{"formula": "Fr2PIBr4", "sg": "I4mm", "xc": "r2SCAN", "ε(0)": 8.7}